Computed values

Crystal	Symmetry	Case	Theory	Energy of defect formation with the Fermi level at the gap centre [eV]
Al<sub>2</sub>BiSb	I-42d	antisite Sb on the Al sublattice, optimal growth conditions for forming the defect	r2SCAN+rVV10 with HSE06 band edges	2.01